Calculated properties

HgPdF4 (P21/c)
functional: r2SCAN meta-GGA
largest spin moment within a sphere: 1.37 μB
mean spin splitting in the top 1 eV of filled states: 0.027 eV
mean spin splitting in the bottom 1 eV of empty states: 0.089 eV

Li$_{4}$Y$_{3}$VO$_{8}$ (C2, No. 5)
functional: r2SCAN+U
largest spin moment within a sphere: 1.56 μB

Y$_{4}$FeCl$_{4}$ (C2/c, No. 15)
functional: r2SCAN+rVV10
largest spin moment within a sphere: 2.18 μB

SrF$_{3}$ (P2$_{1}$/m, No. 11)
functional: r2SCAN meta-GGA
largest spin moment within a sphere: 0.46 μB

MoMn$_{2}$SnN (P4/mmm, No. 123)
functional: r2SCAN meta-GGA
largest spin moment within a sphere: 3.06 μB
best other order less best altermagnet: -15 meV per magnetic atom

RbK₂NpS₄ (P2/m, No. 10)
functional: r2SCAN+rVV10
largest spin moment within a sphere: 2.37 μB

LaCo$_{3}$ (R$\bar{3}$m, No. 166)
functional: r2SCAN meta-GGA
largest spin moment within a sphere: 1.90 μB

FePS (Pmn2$_{1}$, No. 31)
functional: r2SCAN meta-GGA
largest spin moment within a sphere: 0.97 μB
best other order less best altermagnet: -3.6 meV per magnetic atom

gadolinium zirconate (C2/m, No. 12)
functional: r2SCAN meta-GGA
largest spin moment within a sphere: 6.84 μB

V$_{3}$MoS$_{6}$ (P6$_{3}$22, No. 182)
functional: r2SCAN meta-GGA
largest spin moment within a sphere: 0.69 μB
best other order less best altermagnet: -17 meV per magnetic atom

AcCoF$_{6}$ (C2/m, No. 12)
functional: r2SCAN+U
largest spin moment within a sphere: 3.12 μB

K3AgCu2Br8 (P-3m1)
functional: r2SCAN+U+rVV10
largest spin moment within a sphere: 0.14 μB